{"compound": "a shorted capacitor of polar (Pca21) Hf0.5Zr0.5O2 (001) between Ti-ended TiN(111) electrodes", "system": "8 cation planes thick, ordered alloy, rock-salt TiN strained to fit the film, abrupt single-domain model, polarization counted from cubic fluorite, with 1/2 O removed for each outermost cation at its top interface", "method": "TASK on r2SCAN+rVV10 geometries", "remark": "not checked against measurements", "interface-averaged electron Schottky barrier in the up-polarized state minus that in the down-polarized state [eV]": -0.02}